First-principles data

crystal & symmetry & system & method & remark & result \\
\hline
Ca2Ir4InGe3 & P-4m2, no. 115 & As_Ge (4-fold site), x_As = 6.67% & DFT (LDA) & - & DOS near E_F (about ±0.4 eV) 0.417 states/eV per atom \\
La2Pd4AuSb3 & C222, no. 21 & Li_Pd (site 2 of 3), substituted fraction x = 1/12 & hybrid DFT (HSE06) & doubtful: it includes the strain energy of another functional's geometry & energy of substitution 0.2 eV \\